Computed values

## In4AlN4Sb (space group R3m), -1% isotropic strain within the (0001) plane
DFT-r2SCAN results
strain normal to the (0001) plane: 0.781 %

## β-HgS (space group F-43m)
RPA@r2SCAN results
formation energy: -0.2 eV per atom
experiment: formation enthalpy = -54 kJ/mol (black, cubic, 298 K)

## AlGaB4 (space group Immm)
DFT-r2SCAN results
formation energy: 0.2 eV per atom

## KAsS3 (space group Immm)
MACE-MPA-0 (machine-learned potential) results
volume: 29 Å³ per atom

## Li7Cu (space group Pmmm)
HSEsol results
remark: doubtful: it includes the strain energy of another functional's geometry
energy relative to the Cmmm structure: 1.33 meV/atom

## Cu5CoPd3Pt (space group Pmm2)
vdW-DF2 results
calculated band gap: 0.0 eV

## Ni7Li3 (space group C2/m)
DFT-r2SCAN results
density of states within about 0.2 eV of the Fermi level: 0.724 states/eV per atom
spin polarisation near the Fermi level: -61.63 %
largest spin moment on one atom: 0.681 μB

## Nb2V3Mo (space group R-3m), -2% isotropic strain within the (0001) plane
DFT-PBEsol results
volume: 15 Å³ per atom